Simulation summary

DFT (r2SCAN) run on nickel silicide Ni2Si in Pnma, P_Ni, the 4c Ni site whose nearest neighbor is Si at 2.32 Å finished: ΔV_rel, 192-site supercell = 4.0 Å3, distance from the point-defect atom to the closest nickel atom = 2.21 angstrom, Δr(P), displacement of the defect atom from the site centre = 0.35 angstrom, Bader charge of the P defect atom = -0.57 e
RPBE run on pseudomorphic Ru on bare TiN(111), ending in Ti (remark: the same calculation in r2SCAN+rVV10 missed its lab check on wetting; the slab's magnetism may be an artefact) finished: ΔE per atom for adding monolayer 1 from unstrained bulk metal (< 0 for wetting) = -0.26 eV, film growth energy per atom for monolayer 2, referenced to the relaxed bulk metal = 0.70 eV, film growth energy per atom for monolayer 3, referenced to the relaxed bulk metal = 0.30 eV, change in surface energy on adding the first monolayer, relative to the bulk metal = -0.54 J/m2, per-atom atomization energy of the first adsorbed monolayer, to free atoms and the bare substrate = 6.24 eV